First-principles data

## decomposition of surface-bound COOH to surface-bound CO2 and H on Ru(0001) with 11.8 coadsorbed O atoms per nm², 1.02 nm² cell
optB88-vdW//rev-vdW-DF2 results
remark: the same calculation in rev-vdW-DF2 missed its lab check on clean surfaces' barriers
activation barrier from the adsorbed reactant: 1.47 eV
reverse activation barrier from the separately adsorbed products: 1.71 eV

## H2* dissociation to 2 H* on Mo(110) pre-covered with 3.6 Br atoms/nm², 1.12 nm² cell
rev-vdW-DF2 results
remark: this method missed its lab check on clean surfaces' barriers
activation barrier from the adsorbed reactant: 0.09 eV
reverse activation barrier from the separately adsorbed products: 1.06 eV
energy of the transition state relative to the gas-phase reactant: -0.29 eV
energy of the transition state less that on the clean surface, both relative to the gas: 0.05 eV

## the reaction BF2* → BF* + F* on Rh(111)
optB88-vdW//rev-vdW-DF2 results
remark: the same calculation in rev-vdW-DF2 missed its lab check
activation barrier from the adsorbed reactant: 0.95 eV